formula	system	theory	remark	harmonic-oscillator adsorption free energy at 10 Pa, 200 °C [eV]	harmonic-oscillator adsorption free energy at 10 Pa, 300 °C [eV]	harmonic-oscillator adsorption free energy at 10 Pa, 400 °C [eV]
SiF2 adsorbed on Ni/Si-terminated NiSi(111)	-	rev-vdW-DF2	this method missed its lab check on binding energies; some starts fell apart, so it may be short-lived	-0.79	-0.53	-0.28
Al(acac)(CH<sub>3</sub>)<sub>2</sub>/Ru(0001)	acac: acetylacetonate	rev-vdW-DF2	this method missed its lab check on binding energies; a pose with a barely broken bond is lower; some starts fell apart, so it may be short-lived	-0.66	-0.31	0.03
RuO<sub>4</sub> on the Ru/Si-terminated CsCl-type RuSi(110) surface	-	rev-vdW-DF2	this method missed its lab check on binding energies	-3.41	-3.13	-2.87
HN(CH<sub>3</sub>)<sub>2</sub> adsorbate on γ-phase TiAl(110) with Al termination	-	r²SCAN+rVV10//rev-vdW-DF2	the same calculation in rev-vdW-DF2 missed its lab check on binding energies; the slab's lower magnetic state isn't used	0.04	0.29	0.54